Calculated properties

Q: What does DFT (r2SCAN) give for InHfTaO6 (P-31c)?
A: The electron occupation of the 5s subshell per indium atom is 0.5, the occupied In 5s band center relative to the valence band maximum is -5.01 eV, the electron occupation of the 5p subshell per indium atom is 0.7, the occupied In 5p band center relative to the valence band maximum is -3.50 eV, the electron occupation of the 5d subshell per hafnium atom is 1.7 and the occupied Hf 5d band center relative to the valence band maximum is -3.04 eV.

Q: What does r2SCAN+U give for Sr3Fe2VO9 (P-3m1)?
A: The electron occupation of the 3d subshell per iron atom is 5.6, the occupied Fe 3d band centre relative to E<sub>F</sub> is -6.14 eV, the electron occupation of the 3d subshell per vanadium atom is 2.8, the occupied V 3d band centre relative to E<sub>F</sub> is -4.50 eV, the electron occupation of the 2p subshell per oxygen atom is 5.1 and the occupied O 2p band centre relative to E<sub>F</sub> is -2.95 eV.

Task: estimate the r2SCAN+rVV10 result for C<sub>10</sub>H<sub>6</sub>N<sub>4</sub>O<sub>5</sub>Zn (P-1).
Answer: electron occupation of the 3d subshell per zinc atom 9.9, occupied Zn 3d band center relative to the valence band maximum -5.42 eV, electron occupation of the 2p subshell per carbon atom 2.3, occupied C 2p band center relative to the valence band maximum -5.84 eV, electron occupation of the 2p subshell per oxygen atom 4.8 and occupied O 2p band center relative to the valence band maximum -4.29 eV

Task: estimate the DFT (r2SCAN) result for BaEu<sub>6</sub>H<sub>2</sub>Si<sub>3</sub>B<sub>6</sub>O<sub>26</sub> (P6mm).
Answer: electron occupation of the 1s subshell per hydrogen atom 0.3, occupied H 1s band center relative to the valence band maximum -5.49 eV, electron occupation of the 3p subshell per silicon atom 0.9, occupied Si 3p band center relative to the valence band maximum -4.33 eV, electron occupation of the 2p subshell per boron atom 1.0 and occupied B 2p band center relative to the valence band maximum -5.36 eV

Task: estimate the DFT (r2SCAN) result for La6YRh4 (P1).
Answer: electron occupation of the 4d subshell per rhodium atom 8.3 and occupied Rh 4d band centre relative to E<sub>F</sub> -2.61 eV

Task: estimate the r2SCAN+rVV10 result for C14H16N2O6S2 (P21/c).
Answer: electron occupation of the 2p subshell per nitrogen atom 3.7, occupied N 2p band center relative to the valence band maximum -5.57 eV, electron occupation of the 3p subshell per sulfur atom 2.7 and occupied S 3p band center relative to the valence band maximum -4.22 eV

Task: estimate the DFT (r2SCAN) result for HfZrPt (Pnma).
Answer: electron occupation of the 5d subshell per hafnium atom 3.0, occupied Hf 5d band centre relative to E<sub>F</sub> -2.74 eV, electron occupation of the 4d subshell per zirconium atom 3.0, occupied Zr 4d band centre relative to E<sub>F</sub> -2.26 eV, electron occupation of the 5d subshell per platinum atom 8.7 and occupied Pt 5d band centre relative to E<sub>F</sub> -4.60 eV

Q: What does r2SCAN+rVV10 give for In5Se5Br (Pmn21)?
A: The electron occupation of the 5s subshell per indium atom is 1.2, the occupied In 5s band center relative to the valence band maximum is -5.02 eV, the electron occupation of the 5p subshell per indium atom is 1.5, the electron occupation of the 4p subshell per selenium atom is 4.5, the occupied Se 4p band center relative to the valence band maximum is -2.84 eV and the electron occupation of the 4p subshell per bromine atom is 5.4.

Q: What does DFT (r2SCAN) give for Mg<sub>2</sub>Co<sub>3</sub>MnS<sub>8</sub> (R-3m)?
A: The electron occupation of the 3d subshell per cobalt atom is 7.6, the occupied Co 3d band centre relative to E<sub>F</sub> is -2.53 eV, the electron occupation of the 3d subshell per manganese atom is 5.2, the occupied Mn 3d band centre relative to E<sub>F</sub> is -3.80 eV, the electron occupation of the 3p subshell per sulfur atom is 4.8 and the occupied S 3p band centre relative to E<sub>F</sub> is -4.18 eV.

Q: What does DFT (r2SCAN) give for SrRuIrP<sub>2</sub> (I-4m2)?
A: The electron occupation of the 4d subshell per ruthenium atom is 7.3, the occupied Ru 4d band centre relative to E<sub>F</sub> is -3.21 eV, the electron occupation of the 5d subshell per iridium atom is 7.9, the occupied Ir 5d band centre relative to E<sub>F</sub> is -4.06 eV, the electron occupation of the 3p subshell per phosphorus atom is 3.7 and the occupied P 3p band centre relative to E<sub>F</sub> is -4.94 eV.

Task: estimate the r2SCAN+U result for AgCuScF<sub>6</sub> (C2/c).
Answer: electron occupation of the 2p subshell per fluorine atom 5.6 and occupied F 2p band center relative to the valence band maximum -4.36 eV

Task: estimate the DFT (r2SCAN) result for FeNiPt<sub>2</sub> (I4/mmm).
Answer: electron occupation of the 3d subshell per iron atom 6.4, occupied Fe 3d band centre relative to E<sub>F</sub> -3.74 eV, electron occupation of the 3d subshell per nickel atom 8.8, occupied Ni 3d band centre relative to E<sub>F</sub> -1.98 eV, electron occupation of the 5d subshell per platinum atom 9.0 and occupied Pt 5d band centre relative to E<sub>F</sub> -3.80 eV

Q: What does DFT (r2SCAN) give for Ru4Al3Ge (Pmmm)?
A: The electron occupation of the 4d subshell per ruthenium atom is 7.6, the occupied Ru 4d band centre relative to E<sub>F</sub> is -2.23 eV, the electron occupation of the 3p subshell per aluminum atom is 2.0, the occupied Al 3p band centre relative to E<sub>F</sub> is -3.84 eV, the electron occupation of the 4s subshell per germanium atom is 1.2 and the occupied Ge 4s band centre relative to E<sub>F</sub> is -9.93 eV.

Q: What does DFT (r2SCAN) give for Ti<sub>4</sub>RuZn<sub>3</sub> (P4/mmm)?
A: The electron occupation of the 3d subshell per titanium atom is 3.1, the occupied Ti 3d band centre relative to E<sub>F</sub> is -1.71 eV, the electron occupation of the 4d subshell per ruthenium atom is 7.4, the occupied Ru 4d band centre relative to E<sub>F</sub> is -3.06 eV, the electron occupation of the 3d subshell per zinc atom is 9.9 and the occupied Zn 3d band centre relative to E<sub>F</sub> is -7.33 eV.

Task: estimate the r2SCAN+rVV10 result for K2ZnSiTe4 (I-42m).
Answer: electron occupation of the 3p subshell per potassium atom 6.0, occupied K 3p band center relative to the valence band maximum -13.89 eV, electron occupation of the 3d subshell per zinc atom 10, occupied Zn 3d band center relative to the valence band maximum -6.48 eV, electron occupation of the 3p subshell per silicon atom 2.5 and electron occupation of the 5s subshell per tellurium atom 1.8

Task: estimate the DFT (r2SCAN) result for NaYSi<sub>2</sub>O<sub>6</sub> (C2/c).
Answer: electron occupation of the 4d subshell per yttrium atom 1.1, occupied Y 4d band center relative to the valence band maximum -2.61 eV, electron occupation of the 3p subshell per silicon atom 0.9, occupied Si 3p band center relative to the valence band maximum -4.03 eV, electron occupation of the 2p subshell per oxygen atom 5.1 and occupied O 2p band center relative to the valence band maximum -2.24 eV

Task: estimate the DFT (r2SCAN) result for Mg2RuIrSn4 (Amm2).
Answer: electron occupation of the 4d subshell per ruthenium atom 7.8, occupied Ru 4d band centre relative to E<sub>F</sub> -2.03 eV, electron occupation of the 5d subshell per iridium atom 8.3, occupied Ir 5d band centre relative to E<sub>F</sub> -2.80 eV, electron occupation of the 5s subshell per tin atom 1.4 and occupied Sn 5s band centre relative to E<sub>F</sub> -7.75 eV

Task: estimate the DFT (r2SCAN) result for SrZnGa<sub>2</sub>Ge (Imm2).
Answer: electron occupation of the 4s subshell per germanium atom 1.4, occupied Ge 4s band centre relative to E<sub>F</sub> -8.97 eV, electron occupation of the 4p subshell per germanium atom 3.4 and occupied Ge 4p band centre relative to E<sub>F</sub> -3.22 eV

Task: estimate the DFT (r2SCAN) result for In<sub>5</sub>Sb (P-62m).
Answer: electron occupation of the 5p subshell per antimony atom 3.1 and occupied Sb 5p band centre relative to E<sub>F</sub> -2.92 eV

Task: estimate the DFT (r2SCAN) result for NASICON-type AgHf<sub>2</sub>(PO<sub>4</sub>)<sub>3</sub>.
Answer: electron occupation of the 2p subshell per oxygen atom 5.0 and occupied O 2p band center relative to the valence band maximum -3.41 eV

Task: estimate the DFT (r2SCAN) result for Ca<sub>3</sub>Al<sub>3</sub>NbSi<sub>2</sub>O<sub>14</sub> (P321).
Answer: electron occupation of the 2p subshell per oxygen atom 5.2 and occupied O 2p band center relative to the valence band maximum -2.16 eV

Task: estimate the DFT (r2SCAN) result for VWMoRu (F-43m).
Answer: electron occupation of the 4d subshell per ruthenium atom 7.2 and occupied Ru 4d band centre relative to E<sub>F</sub> -3.69 eV

Q: What does r2SCAN+rVV10 give for Ag<sub>2</sub>Te<sub>2</sub>Se (P-1)?
A: The electron occupation of the 4p subshell per selenium atom is 4.3 and the occupied Se 4p band centre relative to E<sub>F</sub> is -3.60 eV.

Task: estimate the DFT (r2SCAN) result for Gd5O4(TeO3)2Cl3 (C2/m).
Answer: electron occupation of the 5d subshell per gadolinium atom 1.2, occupied Gd 5d band center relative to the valence band maximum -2.41 eV, electron occupation of the 4f subshell per gadolinium atom 7.1, occupied Gd 4f band center relative to the valence band maximum -2.41 eV, electron occupation of the 5s subshell per tellurium atom 1.3 and occupied Te 5s band center relative to the valence band maximum -8.17 eV